Computed values

formula	symmetry	theory	¹¹⁹Sn Mössbauer quadrupole splitting ΔE_Q [mm/s]
Cs2Pb2Sn2O7	P-3m1	r²SCAN+rVV10	0.91